Computed values

* Ru2CuAl3 [Cmmm]: WC (remark: doubtful: it includes the strain energy of another functional's geometry) formation energy -0.6 eV/atom